r²SCAN run on BaGa₃Ge (space group I4mm, no. 107) finished: planar-surface α_s = 38 %, plasmonic figure of merit −ε′/ε″ at 250 nm = 0.95, optical reflectance for 250 nm light = 61 %, daylight transmittance at a film thickness of 10 nm = 16 %
r²SCAN run on Y₂AsTe (space group P6₃/mmc, no. 194) finished: planar-surface α_s = 62 %, daylight transmittance at a film thickness of 200 nm = 0.0 %
r²SCAN run on Sn2Sb3Te2 (space group R-3m) finished: planar-surface α_s = 22 %, plasmonic figure of merit −ε′/ε″ at 633 nm = 0.67, optical reflectance for 633 nm light = 73 %, daylight transmittance at a film thickness of 10 nm = 15 %, reflectivity difference ΔR between polarisations at λ = 633 nm = 2 points, mean imaginary relative permittivity ε″ due to interband transitions in the 800–2500 nm range = 63.4
r²SCAN run on Pt2ZnGe2 (space group P-3m1) finished: planar-surface α_s = 40 %, plasmonic figure of merit −ε′/ε″ at 633 nm = 0.00, optical reflectance for 633 nm light = 58 %, daylight transmittance at a film thickness of 10 nm = 16 %, reflectivity difference ΔR between polarisations at λ = 633 nm = 9 points